crystal; symmetry; case; theory; result; experiment
Ba4Al5; P63/mmc; -; DFT (r2SCAN); "S11 + S12 at 0 K 15.4 1/TPa; compliance coefficient S13 (0 K) -4.02 1/TPa; compliance coefficient S33 (0 K) 20.3 1/TPa"; -
MoO3; Pc; -; r2SCAN and r2SCAN+rVV10; "high-frequency dielectric constant ε_∞ 5.52; ionic dielectric constant 26.4; refractive index n 2.35; double refraction 0.605; sub-bandgap reflectance 0.162; α_e 7.26 Å³ per formula unit"; MoO3 (Pnma): electronic permittivity 5.7, refractive index 2.3
Ca2PtGaO6; P21/c; -; DFT (r2SCAN); "u_rms(Ca) along a at 298 K 0.080 Å; rms displacement of Ca along the b axis at 298 K 0.077 Å; rms vibrational amplitude of calcium in the c direction at 298 K 0.081 Å; u_rms(Pt) along a at 298 K 0.051 Å; rms displacement of Pt along the b axis at 298 K 0.051 Å; rms vibrational amplitude of platinum in the c direction at 298 K 0.050 Å"; -
BiSb3Te6; R3m; -; r2SCAN+rVV10 and r2SCAN; orientationally averaged clamped-ion permittivity 33.29; -
Na2TiI6; P21/c; -; DFT (r2SCAN); "orientationally averaged clamped-ion permittivity 6.20; isotropic average of the static dielectric tensor 13.3; mean polar optical phonon energy 24 meV; average phonon energy ⟨ħω⟩ 12 meV"; -
LaV3O9; C2221; holes; HSE06 with spin–orbit coupling; "maximum power factor divided by relaxation time at room temperature 13 ×10¹⁰ W/(m K² s); maximum power factor divided by relaxation time at 600 K 18 ×10¹⁰ W/(m K² s); maximum power factor divided by relaxation time at 900 K 18 ×10¹⁰ W/(m K² s)"; -
SnHPO4; P21/c; -; r2SCAN+rVV10 and r2SCAN; "peak center of the strongest Raman line 2765 cm^-1; Raman peak area percent (strongest line) 15; Raman scattering efficiency S of the strongest mode 91 ×10⁻⁹ per cm per sr; total Raman scattering efficiency 600 ×10⁻⁹ per cm per sr; orientationally averaged clamped-ion permittivity 3.38"; -
CsBeCl3; C2/m; -; r2SCAN+rVV10; "u_rms(Cs) along a at 298 K 0.167 Å; rms displacement of Cs along the b axis at 298 K 0.172 Å; rms vibrational amplitude of cesium in the c direction at 298 K 0.163 Å; u_rms(Be) along a at 298 K 0.154 Å; rms displacement of Be along the b axis at 298 K 0.137 Å; rms vibrational amplitude of beryllium in the c direction at 298 K 0.160 Å"; -
Ba2MnTiO6; R-3m; -; r2SCAN+U and HSE06; highest longitudinal-optic (LO) polar mode frequency 723 cm^-1; -
Mn3TeO8; P1; -; r2SCAN+U and HSE06; static ε_r 14.0; -
InGeWO6; P42nm; temp. 600 K; r2SCAN+U; "cubic anharmonic force as a percentage of the harmonic force at classical thermal displacements 18; 4ph percentage of the scattering rate of heat-carrying modes 6; percentage contribution of tunneling to thermal conductivity 11"; -
CuNbO3; P21/c; holes; HSE06 with spin–orbit coupling; "thermoelectric power (TEP) at 600 K with doping of 1e+18 per cubic centimetre 784 μV/K; thermoelectric power (TEP) at 600 K with doping of 1e+19 per cubic centimetre 586 μV/K; thermoelectric power (TEP) at 600 K with doping of 1e+20 per cubic centimetre 388 μV/K; thermoelectric power (TEP) at 600 K with doping of 1e+21 per cubic centimetre 192 μV/K"; -